Computed values

HSE06 hybrid DFT gives Sr₅Ca (P4/mmm) a calculated bandgap of 0.00 eV.